When PbPtZr (space group F$\bar{4}$3m, no. 216) is calculated with r2SCAN+rVV10, the net magnetic moment is 0.00 μB/atom.
We ran r²SCAN on Mg15ZrTi16O48 (space group R3) (remark: the magnetic order is undecided) and found that its net magnetic moment is 0.03 μB/atom.
We ran optB86b-vdW on BeBi (space group Pmma) and found that its formation energy is 0.22 eV/atom.
We ran r²SCAN on ZnHg$_{6}$TiMg$_{8}$ (space group Pmm2, no. 25) and found that its largest atomic moment is 1.06 μB, its magnetisation is 0.00 T, its size of the spin polarisation at Fermi level is 0.00 % and its lead of parallel spins over the best other order is -43 meV per magnetic atom.
We ran r²SCAN on the (111) face of bixbyite-type Zr$_{2}$ON$_{2}$ (space group Ibca, no. 73) and found that its surface energy is 1.32 J/m2.
We ran r²SCAN on Al$_{2}$ZnP$_{2}$S (space group P3m1, no. 156) and found that its net magnetic moment is 0.00 μB/atom.
We ran HSE06 on Cu$_{2}$SrO$_{4}$ (space group I4$_{1}$/a, no. 88) and found that its formation energy is -1.21 eV/atom.
When the (0001) face of cobalt sesquioxide (Co$_{2}$O$_{3}$) (space group R$\bar{3}$c, no. 167) (on: cation) is calculated with r2SCAN+U, the adsorption energy of NH3 on a metal or metalloid ion is -0.95 eV.
We ran r²SCAN on Er6NiAl5O18 (space group P-1, #2) (remark: 4f levels left out) and found that its calculated band gap is 0.83 eV.
When the (10$\bar{1}$2) face of HfEu$_{2}$N$_{3}$ (space group P$\bar{3}$m1, no. 164) is calculated with r²SCAN, the adsorption energy of whole NH3 in r2SCAN is -0.64 eV.
When the (010) face of La$_{3}$Ge$_{2}$Si (space group Cmcm, no. 63) is calculated with RPBE, the adsorption energy of N by RPBE is -0.86 eV.
We ran r2SCAN+U on ilmenite-type VCuO$_{3}$ (space group R$\bar{3}$, no. 148) and found that its energy above competing phases is 16 meV/atom.
We ran r²SCAN on W$_{3}$Al$_{2}$N$_{6}$ (space group Cm, no. 8) and found that its volume is 9.9 Å³/atom.
When ThCo3 (space group P21/m) is calculated with r²SCAN, the density is 10.54 g/cm³, the energy above competing phases is 156 meV/atom, the cohesive energy is 4.97 eV/atom and the states at Fermi level is 0.82 per eV per atom.
When PbFCl-type dysprosium oxychloride is calculated with G0W0 from r2SCAN (remark: 4f levels left out), the calculated excess of the least direct gap over the band gap by G0W0, before the exciton is 0.04 eV.
We ran RPBE on the (0001) surface of LiNi16Si24Te8 (space group P-3m1) (slab: large) (remark: relaxed again to a volume 8% larger than its try's) and found that its adsorption energy of OH by RPBE is 0.06 eV, its adsorption energy of H2O by RPBE is -0.57 eV and its adsorption energy of OH less that of H2O by RPBE is 0.63 eV.